DFT results

RPBE gives diffusion of the pair of substitutional Sb and a vacancy on Si sites along the Σ3 (111)[1-10] symmetric tilt grain boundary in fluorite NiSi2 (remark: not checked against measurements) a defect segregation energy with respect to bulk NiSi2 (negative = bound) of -0.41 eV.